{"formula": "Ge atom dissolved interstitially in amorphous Ta36Si14N50", "case": "starting positions at the largest voids, after relaxation, mean over sites", "xc": "PBEsol on r2SCAN geometries", "remark": "not checked against measurements; a learned potential made the glass; the glass settled further at some sites", "insertion energy relative to bulk Ge [eV]": 0.70}
{"formula": "Al1 Rh1", "sg": "Pm-3m", "case": "F interstitial (F_i), most favorable site, F 2-fold coordinated to Al, μ_F referenced to HF consumed and H2 formed", "xc": "RPBE on rescaled r2SCAN geometries", "remark": "not checked against measurements", "heat of solution without zero-point correction [eV]": 3.83, "ZPE-corrected solution energy (ZPE from r2SCAN) [eV]": 3.78}
{"formula": "an extra Al atom in amorphous Pd80Si20", "case": "relaxed from the largest voids, mean over sites", "xc": "PBEsol on r2SCAN geometries", "remark": "not checked against measurements; a learned potential made the glass", "insertion energy relative to bulk Al [eV]": -1.45}
{"formula": "Mo atom dissolved interstitially in amorphous GeSe2", "case": "net charge +3, Fermi energy at midgap, cell average over ground-state sites", "xc": "PBEsol on r2SCAN geometries", "remark": "not checked against measurements; a learned potential made the glass; the guest binds to a flaw of the glass in some cells; the glass settled further in some cells", "insertion energy relative to bulk Mo [eV]": 1.88, "solution energy relative to an isolated Mo atom [eV]": -5.23}
{"formula": "TiAl3", "sg": "I4/mmm", "case": "Sn on Ti's site", "xc": "RPBE on r2SCAN geometries", "remark": "not checked against measurements", "defect formation energy of dissolved Sn, chemical potentials fixed by bulk Sn and bulk Ti [eV]": 3.03}
{"formula": "WSi2", "sg": "I4/mmm", "case": "Mg on Si's site, rich limits set by the pure elements or spontaneous vacancies, ignoring other compounds", "xc": "PBEsol on r2SCAN geometries", "remark": "not checked against measurements; may not be converged with the cell's size", "dissolution energy of Mg from bulk Mg (W-rich) [eV]": 0.77, "dissolution energy of Mg from bulk Mg (Si-rich) [eV]": 1.44}
{"formula": "B2 Zr1", "sg": "P6/mmm", "case": "Ru atom occupying a B lattice site (Ru_B), Δμ_i ≤ 0 and vacancy E_f ≥ 0 as the only bounds on the rich limits, no limits from other compounds", "xc": "r2SCAN", "remark": "not checked against measurements; may not be converged with the cell's size", "dissolution energy of Ru from bulk Ru (Zr-rich) [eV]": 4.07, "dissolution energy of Ru from bulk Ru (B-rich) [eV]": 5.67}
{"formula": "hydrogenated amorphous silicon carbonitride (SiCN:H) with 21% H (modelled as Si46N32C26H28)", "case": "one NH3 molecule, at one cell's lowest site, centred 0.4 Å from the nearest atom of the undisturbed glass, closest contact N to Si 1.86 Å", "xc": "PBE0-D3(BJ) on r2SCAN+rVV10 geometries", "remark": "not checked against measurements; the glass is a bond-switching model; bonds of the glass change; for the intact gas, which may also react with the glass; counted from a lower form of the glass", "solution energy (relative to the free gas, negative if bound) [eV]": -1.91}
{"formula": "Hf atom dissolved interstitially in amorphous Ti42C17N41", "case": "starting positions at the largest voids, after relaxation, mean over sites", "xc": "RPBE on r2SCAN geometries", "remark": "not checked against measurements; a learned potential made the glass", "insertion energy relative to bulk Hf [eV]": -1.58}
{"formula": "one extra Zn atom in porous carbon-doped silicon oxide (SiCOH) with two methyl groups for each three Si", "case": "net charge +2, Fermi energy at midgap, cell average over ground-state sites", "xc": "DD-PBE0 on r2SCAN geometries", "remark": "not checked against measurements; the glass is a bond-switching model", "solution energy relative to an isolated Zn atom [eV]": 0.50}
{"formula": "a-HfO2", "case": "one Ar atom, lowest-energy interstitial site of one cell, centre 2.24 Å from the nearest pristine host atom, shortest contact with the host Ar···O 2.58 Å", "xc": "PBE0-D3(BJ) on r2SCAN+rVV10 geometries", "remark": "not checked against measurements; a learned potential made the glass", "solution energy (relative to the free gas, negative if bound) [eV]": 1.49}
{"formula": "OSG (SiCOH) with one methyl group per Si atom (modeled as Si22C22O33H66)", "case": "one triplet O2 molecule, lowest-energy interstitial site of one cell, centre 2.47 Å from the nearest pristine host atom, shortest contact with the host O···H 2.75 Å", "xc": "r2SCAN+rVV10", "remark": "not checked against measurements; the glass is a bond-switching model; the search can miss sites where the gas takes an electron or reacts", "solution energy (relative to the free gas, negative if bound) [eV]": -0.23, "solution-energy zero-point correction ΔE_ZPE [eV]": 0.02}